monoclinic La₂CuPd₅Al intermetallic (#8) by r²SCAN (remark: doubtful: the cell and its end members may not have kept one structure) → mixing energy relative to La₂Pd₆Al and La₂Cu₆Al in the P-3m1 structure 5.497 meV atom⁻¹